DFT results

SOGGA gives Au4S3 (space group I41/amd) (on the lattice of Cu4S3) a density of states N(E) averaged over approximately EF ± 0.4 eV of 0.407 states/eV per atom. GW (G0W0@HSE06) gives MgCdZn4O6 (space group P3m1) a calculated minimum direct energy gap of 2.239 eV. PBEsol predicts that Y2RuCo3 (space group R-3m) has a net magnetic moment μ of 0.35 Bohr magnetons per atom. r2SCAN+D3(BJ) predicts that Hf3ZrS8 (space group R-3m) has a formation energy from the elements of -1.88 eV/atom. r2SCAN+rVV10 predicts that YFeB (space group P4/nmm) (+1% biaxial strain in the (001) plane) (remark: doubtful: it relaxed to a cell whose proportions differ from the given one's by over 8%) has a V/N of 15.9 Å^3/atom. PBEsol+DMFT gives L12 FePt3 (space group Pm-3m) (at 2.5 GPa) (remark: not the ground state) a highest long-lived on-site d-electron moment in the paramagnetic (PM) phase of 2.906 μB and a max. d-shell μ_inst of 3.046 μB. rVV10 predicts that Nb2Mo3Se10 (space group Cm) (-2.4% (001) biaxial strain) has a calculated band-gap energy of 0.00 eV. WC predicts that VPt4Si5 (space group P3m1) (+2.4% (0001) biaxial strain) has a density of states N(E) averaged over approximately EF ± 0.2 eV of 0.382 states/eV per atom. HSE06 predicts that Mg2Ga2O5 (space group P63/mmc) (on the lattice of Mg2In2O5) has a calculated band-gap energy of 2.70 eV. r2SCAN+D3(BJ) predicts that HfS2Br2 (space group C2/m) has a formation energy from the elements of -1.50 eV/atom. SevenNet-0 (machine-learned potential) gives MnRh2In (space group P4/mmm) (+2% (001) biaxial strain) a V/N of 15.7 Å^3/atom. HSE06 predicts that SrPbMgH6 (space group P3m1) has a V/N of 12.4 Å^3/atom.